DFT (r2SCAN) run on Sr2MnSnO6 (I4/m), biaxially strained by +1.2% in the (001) plane finished: maximum local spin moment = 2.627 Bohr magnetons, strain energy E_s = 3.415 meV per atom, ⟨σ_∥⟩ (tension positive) = 3.715 GPa
SCAN+rVV10 run on VInSbF6 (P3), biaxially strained by +2% in the (0001) plane, cell otherwise fixed finished: maximum local spin moment = 2.658 Bohr magnetons